DFT results

At the r2SCAN+rVV10 level, the reaction La-O + HCl → La-Cl + H-O of one molecule with one La-O bond in LaAlO3 with an amorphous structure (at one 2.5 Å bond picked for a low transition state, with the attacked La bonded to 6 O, and the leaving O to 1 Al and 3 La at angles of 91°, 111° and 141° to the bond, before the molecule comes) (remark: a learned potential made the glass) shows an attacked-La Bader charge of 2.17 e and a leaving O Bader charge of -1.52 e.